First-principles data

Q: What does PBEsol+D3 give for the (11-20) surface of Zn2In2O5 in R3m (3.4 Å film)?
A: The ionization potential is 5.8 eV.

Task: estimate the TASK result for a Cs2MgI4(100) slab in I4/mmm, tetragonal (5.8 Å thick layer).
Answer: ionization potential 5.5 eV

Q: What does WC give for a slab cut parallel to the (100) plane of TlHBr2 (with a thickness of about 7 Å, orientation given in the ordered crystal's own axes)?
A: The ionization potential is 6.1 eV.

Task: estimate the GGA-PBEsol result for a BaSrSi(100) slab in Pnma, orthorhombic (12.6 Å thick layer).
Answer: ionization potential 1.8 eV

Q: What does r²SCAN give for a LiAuS2(100) slab in C2/m, monoclinic (6.7 Å thick layer)?
A: The ionization potential is 6.3 eV.

Task: estimate the r2SCAN+D3(BJ) result for a 2D sheet of Lu2CAt2 in P-3m1, trigonal (N = 2 layers).
Answer: ionization potential 4.4 eV

Task: estimate the HISS+SOC result for a Mg2Pb3S3Se2(11-20) slab in R3m, rhombohedral (6.0 Å thick layer).
Answer: ionization potential 5.2 eV

Task: estimate the HSE result for the (11-20) surface of InGa2BAs4 in R3m (9.8 Å film).
Answer: ionization potential 5.0 eV

Task: estimate the mBEEF result for an In2GaP2Sb(010) slab in Imm2, orthorhombic (6.3 Å thick layer).
Answer: ionization potential 4.9 eV

Task: estimate the rev-vdW-DF2 result for a 2D sheet of WMoS4 in Cm, monoclinic (1 ML).
Answer: ionization potential 6.0 eV

Q: What does r²SCAN give for a ScIn3S6(010) slab in P2_1/m, monoclinic (5.7 Å thick layer)?
A: The ionization potential is 6.5 eV.

Task: estimate the PBEsol+D3(BJ) result for a bismuth(III) sulfide(0001) slab in R-3c, rhombohedral (9.3 Å thick layer).
Answer: ionization potential 4.8 eV

Task: estimate the GGA-PBEsol result for a BeZn3Se4(11-20) slab in R3m, rhombohedral (9.7 Å thick layer).
Answer: ionization potential 5.7 eV

Task: estimate the PBEsol+D3(BJ) result for a SrBiBS4(110) slab in C2/m, monoclinic (11.2 Å thick layer).
Answer: ionization potential 5.5 eV

Task: estimate the r2SCAN+rVV10 result for a 2D sheet of CaPb2O2Cl2 in C2/m, monoclinic (N = 2 layers).
Answer: ionization potential 6.3 eV

Q: What does DFT-LDA give for a HgSbTeI(010) slab in Cm, monoclinic (10.6 Å thick layer)?
A: The ionization potential is 5.1 eV.